Computed values

When C18H20CuN6O10 (P-1) is calculated with HSE, the calculated electronic band gap is 3.59 eV.
When LaRh2GeSb (P4/nmm) is calculated with HSE, the calculated electronic band gap is 0.00 eV.